Simulation summary

| compound | system | theory | IE_v [eV] |
|---|---|---|---|
| gaseous GeHF2Cl | name: chlorodifluorogermane | ωB97M-V//ωB97X-D3(BJ) | 12.67 |